First-principles data

crystal; symmetry; system; theory; result
LiNaS2Zn; C2/c; -; DFT (r2SCAN); "lowest optical phonon at the zone centre (negative if imaginary) 70.92 cm⁻¹; mean electronic relative permittivity 3.591; long-wavelength refractive index (mean over directions) 1.895"
hexagonal-diamond Ge; -; -; DFT-PBEsol; lowest optical phonon at the zone centre (negative if imaginary) 50.29 cm⁻¹
Au4SSe3Sn2Te2; P1; -; DFT (r2SCAN); lowest optical phonon at the zone centre (negative if imaginary) 32.97 cm⁻¹
H; Pa-3; external pressure of 1 GPa; PET-OMAD-S+D3(BJ) (machine-learned potential); lowest optical phonon at the zone centre (negative if imaginary) -278.1 cm⁻¹
AgIn4AlSe8; P-42m; -; optPBE-vdW; lowest optical phonon at the zone centre (negative if imaginary) 33.25 cm⁻¹
CaAgTeI; R-3m; -; DFT (LDA); lowest optical phonon at the zone centre (negative if imaginary) 22.90 cm⁻¹
YWO4; Cmmm; -3% biaxial strain in the (001) plane, other dimensions held; DFT (r2SCAN); lowest optical phonon at the zone centre (negative if imaginary) -75.93 cm⁻¹
AlPdTe4; C2/m; -; hybrid DFT (HSE06); lowest optical phonon at the zone centre (negative if imaginary) 66.03 cm⁻¹
Ag4Ba3Se6Sr; Cm; -1.5% equibiaxial strain in (100); hybrid DFT (HSE06); lowest optical phonon at the zone centre (negative if imaginary) 39.10 cm⁻¹
CGe2Pb2Sn; I-4m2; -; hybrid DFT (HSE06); lowest optical phonon at the zone centre (negative if imaginary) 41.01 cm⁻¹
Pd2FeAu; P4/mmm; -; PET-OMat-S (machine-learned potential); lowest optical phonon at the zone centre (negative if imaginary) 76.79 cm⁻¹
BaTiWO6; P312; -; DFT (r2SCAN); "lowest optical phonon at the zone centre (negative if imaginary) -103.8 cm⁻¹; mean electronic relative permittivity 4.165; long-wavelength refractive index (mean over directions) 2.041; birefringence (extraordinary less ordinary index) -0.325"
beta-HgS; -; +3.6% shear, axes [110] and [001]; DFT-PBEsol; "lowest optical phonon at the zone centre (negative if imaginary) 169.2 cm⁻¹; mean lattice thermal conductivity at 300 K 1.628 W/(m K); mean lattice thermal conductivity at 300 K with a single isotope of each element 1.633 W/(m K)"
Se2Sr3Te; P-3m1; -; SOGGA; lowest optical phonon at the zone centre (negative if imaginary) 72.34 cm⁻¹
As6Ga5In; P3m1; fixed InGa5P6 cell; DFT-PBEsol; lowest optical phonon at the zone centre (negative if imaginary) 20.46 cm⁻¹
ScAlN2; P4/mmm; +1.6% biaxial strain in the (001) plane; N12; lowest optical phonon at the zone centre (negative if imaginary) 114.8 cm⁻¹
H2K2Pd; I4/mmm; -; PET-OMat-S (machine-learned potential); lowest optical phonon at the zone centre (negative if imaginary) 78.44 cm⁻¹
L12 ZrRh3; Pm-3m; -; vdW-DF3-opt2; lowest optical phonon at the zone centre (negative if imaginary) 152.1 cm⁻¹
B4Nb3; Immm; -; DFT-PBEsol; lowest optical phonon at the zone centre (negative if imaginary) 199.6 cm⁻¹
AlCo3Ti2; Cmmm; -; DFT-PBEsol; lowest optical phonon at the zone centre (negative if imaginary) 141.2 cm⁻¹
AsCu2PSi2Ti2; P4mm; -; DFT-PBEsol; "lowest optical phonon at the zone centre (negative if imaginary) 110.4 cm⁻¹; resistivity from phonons at 300 K (in the basal plane) 23.19 μΩ cm; resistivity from phonons at 300 K (along c) 56.05 μΩ cm; electron-phonon coupling constant λ 0.216; electrons' mean free path at 300 K 9.683 nm"
CO2; R-3m; at 1.5 GPa; r2SCAN+D3(BJ); lowest optical phonon at the zone centre (negative if imaginary) 193.8 cm⁻¹
AlB4N3P2; Imm2; -; DFT (r2SCAN); lowest optical phonon at the zone centre (negative if imaginary) 116.2 cm⁻¹
Cu2HgPbS4; I-42m; +2% biaxial strain parallel to (001), zero out-of-plane strain; DFT (r2SCAN); lowest optical phonon at the zone centre (negative if imaginary) 46.29 cm⁻¹